1. SrCu2SiSe4 [I222]: HSE06 + spin-orbit coupling undoped Seebeck coefficient at 600 K in the density-of-states scattering model -130 μV/K, undoped Seebeck coefficient at 900 K in the density-of-states scattering model -97 μV/K
2. Se7TeZn8 [No. 216]: r2SCAN + spin-orbit coupling undoped Seebeck coefficient at 900 K in the density-of-states scattering model -801 μV/K
3. CBTS [No. 5]: r2SCAN + spin-orbit coupling (remark: The undoped crystal's own electrons and holes change the coefficient by 10 μV/K or more up to 10¹⁸ per cm³ at 900 K, and the second set's often at heavier doping and lower temperature too. Those values hang on the gap, and on giving electrons and holes the same relaxation time. r2SCAN usually makes a gap too narrow. HSE06 gives these bands a gap of 2.13 eV) undoped Seebeck coefficient at 900 K in the density-of-states scattering model -655 μV/K
4. AuCu3S2 [No. 1]: HSE06 + spin-orbit coupling undoped Seebeck coefficient at 600 K in the density-of-states scattering model -115 μV/K, undoped Seebeck coefficient at 900 K in the density-of-states scattering model -117 μV/K
5. AsAuO3 [No. 12]: r2SCAN + spin-orbit coupling (remark: The undoped crystal's own electrons and holes change the coefficient by 10 μV/K or more up to 10²⁰ per cm³ at 300 K, up to 10²⁰ at 600 K and up to 10²¹ at 900 K, and the second set's often at heavier doping and lower temperature too. Those values, of which some even have their sign reversed, hang on the overlap, and on giving electrons and holes the same relaxation time. r2SCAN can close a real gap. HSE06 gives these bands a gap of 0.30 eV) undoped Seebeck coefficient at room temperature in the density-of-states scattering model -15 μV/K, undoped Seebeck coefficient at 600 K in the density-of-states scattering model -59 μV/K, undoped Seebeck coefficient at 900 K in the density-of-states scattering model -83 μV/K
6. Co2Sb2ScTa [No. 31]: r2SCAN + spin-orbit coupling (remark: The undoped crystal's own electrons and holes change the coefficient by 10 μV/K or more up to 10¹⁹ per cm³ at 900 K, and the second set's often at heavier doping and lower temperature too. Those values hang on the gap, and on giving electrons and holes the same relaxation time. HSE06 gives these bands a gap of 1.21 eV) undoped Seebeck coefficient at 600 K in the density-of-states scattering model 280 μV/K, undoped Seebeck coefficient at 900 K in the density-of-states scattering model 67 μV/K
7. B2 AgLi: HSE06 + spin-orbit coupling undoped Seebeck coefficient at room temperature in the density-of-states scattering model 0 μV/K, undoped Seebeck coefficient at 600 K in the density-of-states scattering model 1 μV/K, undoped Seebeck coefficient at 900 K in the density-of-states scattering model 2 μV/K
8. Hg3MgTe4 [No. 121]: HSE06 + spin-orbit coupling undoped Seebeck coefficient at room temperature in the density-of-states scattering model -871 μV/K, undoped Seebeck coefficient at 600 K in the density-of-states scattering model -424 μV/K, undoped Seebeck coefficient at 900 K in the density-of-states scattering model -277 μV/K
9. AgCuIn2Se4 [No. 121]: r2SCAN + spin-orbit coupling (remark: The undoped crystal's own electrons and holes change the coefficient by 10 μV/K or more up to 10¹⁹ per cm³ at 300 K, up to 10²⁰ at 600 K and up to 10²⁰ at 900 K, and the second set's often at heavier doping and lower temperature too. Those values, of which some even have their sign reversed, hang on the gap, and on giving electrons and holes the same relaxation time. r2SCAN usually makes a gap too narrow. HSE06 gives these bands a gap of 0.59 eV) undoped Seebeck coefficient at room temperature in the density-of-states scattering model -51 μV/K, undoped Seebeck coefficient at 600 K in the density-of-states scattering model -35 μV/K, undoped Seebeck coefficient at 900 K in the density-of-states scattering model -31 μV/K
10. 1T-titanium disulfide [No. 164]: HSE06 + spin-orbit coupling undoped Seebeck coefficient at room temperature in the density-of-states scattering model 882 μV/K, undoped Seebeck coefficient at 600 K in the density-of-states scattering model 434 μV/K, undoped Seebeck coefficient at 900 K in the density-of-states scattering model 287 μV/K
11. HfTi2Ni4As4 [Pm]: r2SCAN + spin-orbit coupling (remark: The undoped crystal's own electrons and holes change the coefficient by 10 μV/K or more up to 10²⁰ per cm³ at 300 K, up to 10²¹ at 600 K and up to 10²¹ at 900 K, and the second set's often at heavier doping and lower temperature too. Those values, of which some even have their sign reversed, hang on the overlap, and on giving electrons and holes the same relaxation time. r2SCAN can close a real gap. HSE06 gives these bands no gap) undoped Seebeck coefficient at room temperature in the density-of-states scattering model 49 μV/K, undoped Seebeck coefficient at 600 K in the density-of-states scattering model 49 μV/K, undoped Seebeck coefficient at 900 K in the density-of-states scattering model 42 μV/K
12. DyInMg [No. 189]: HSE06 undoped Seebeck coefficient at room temperature in the density-of-states scattering model 5 μV/K, undoped Seebeck coefficient at 600 K in the density-of-states scattering model 7 μV/K, undoped Seebeck coefficient at 900 K in the density-of-states scattering model 7 μV/K
13. S2Se2Sn3 [No. 12]: HSE06 + spin-orbit coupling undoped Seebeck coefficient at 600 K in the density-of-states scattering model -711 μV/K, undoped Seebeck coefficient at 900 K in the density-of-states scattering model -500 μV/K
14. BiIrS [No. 198]: HSE06 + spin-orbit coupling undoped Seebeck coefficient at 600 K in the density-of-states scattering model 506 μV/K, undoped Seebeck coefficient at 900 K in the density-of-states scattering model 415 μV/K
15. BaS3Sn [No. 62]: r2SCAN + spin-orbit coupling (remark: The undoped crystal's own electrons and holes change the coefficient by 10 μV/K or more up to 10¹⁸ per cm³ at 900 K, and the second set's often at heavier doping and lower temperature too. Those values hang on the gap, and on giving electrons and holes the same relaxation time. r2SCAN usually makes a gap too narrow. HSE06 gives these bands a gap of 1.68 eV) undoped Seebeck coefficient at 600 K in the density-of-states scattering model -640 μV/K, undoped Seebeck coefficient at 900 K in the density-of-states scattering model -468 μV/K
16. Mo2N7Sr5 [No. 2]: r2SCAN + spin-orbit coupling (remark: The undoped crystal's own electrons and holes change the coefficient by 10 μV/K or more up to 10¹⁸ per cm³ at 900 K, and the second set's often at heavier doping and lower temperature too. Those values hang on the gap, and on giving electrons and holes the same relaxation time. r2SCAN usually makes a gap too narrow. HSE06 gives these bands a gap of 2.09 eV; The holes are so heavy that they may hop rather than move in bands, which the calculation assumes) undoped Seebeck coefficient at 900 K in the density-of-states scattering model -779 μV/K